RaBiO2Br [Cmcm] | r2SCAN+rVV10 | bulk modulus: 41 GPa
MnCo2Al4 [R-3m], (11-20) surface | DFT (r2SCAN) | surface energy: 1.95 J/m2
In2Ti2O7(010) slab [C2/m] | DFT (r2SCAN) | surface energy: 1.17 J/m2
α-FeSO4 [Cmcm] | r2SCAN+U+rVV10 | largest atomic moment: 3.45 μB | magnetisation: 0.00 T | lead of parallel spins over the best other order: -6.3 meV per magnetic atom [experiment: ordered moment = 4.1 μB (CrVO4 type, for Fe)]
Sr2AuIn5(150) slab [Cmcm] | DFT (r2SCAN) (remark: perhaps lowered by a distortion) | surface energy: 0.55 J/m2
NbSi [Cmcm] | DFT (r2SCAN) | magnetic moment: 0.00 μB/atom
Sr9Ag2Cd4O14 [C2/m] | derived from DFT (r2SCAN) | band gap of the r2SCAN run from which G0W0 starts: 1.96 eV
Li2O [Pnma] | hybrid DFT (HSE06) | theoretical least direct gap: 7.49 eV
YTa3N6 [Ia-3] | DFT (r2SCAN) | volume: 12.4 Å³/atom
Rh3Ge [I4/mcm], (112) surface | DFT (r2SCAN) | work function: 4.80 eV
HgPt3O6 [Cmmm] | DFT (r2SCAN) | formation energy: -0.63 eV/atom
MnNi7 [P4/mmm] | DFT (r2SCAN) | magnetic moment: 1.07 μB/atom
LaAgZnAs2 [P21/m] | hybrid DFT (HSE06) | theoretical least direct gap: 0.69 eV
K2ZrGe2O7 [C2/c] | DFT (r2SCAN) | magnetic moment: 0.00 μB/atom
Al3O3N [R-3m] | DFT (r2SCAN) | formation energy: -2.77 eV/atom
Fe4AlGe [P3m1] | DFT (r2SCAN) | magnetic moment: 1.57 μB/atom